bixbyite Sc2O3, bromine-on-oxygen substitution (Br_O), 1/24 substitution | GGA-PBEsol | substitution energy 6.3 eV